According to PBEsol, Si: the Si(001) surface with 3 O and 2 Si added, structure 193c7c has an energy referenced to the starting point of 0.30 eV.
According to PBEsol, HfO2: monoclinic HfO2 with 1 C and 4 H added, in charge state +2, structure 2e31cd has an energy referenced to the starting point of -3.90 eV.
According to PBEsol, SiO2: α-quartz with 1 O and 1 P added, and 1 Si removed, in charge state +1, structure c0f9a0 has an energy referenced to the starting point of 1.07 eV.